{"compound": "Ta4NbWC2N4", "space_group": "Imm2", "method": "revPBE", "remark": "doubtful: it includes the strain energy of another functional's geometry", "energy relative to the composition-weighted average of Ta2NbCN2 and Ta2WCN2 in their Amm2 forms [meV atom⁻¹]": -15.98}